First-principles data

According to LDA, TaTi2W3 (P4/mmm) has a cell volume per atom of 15.5 Å³/atom. According to PBEsol, tetragonal BiSeO (I4/mmm, No. 139) (+2% uniaxial strain along [001]) has an average Poisson strain of -0.406 %.